Compound, Space group, System, Theory, Mean electron effective mass [electron masses]
C4H6Cl10Si4, P-1, at 4 GPa, rVV10, 1.43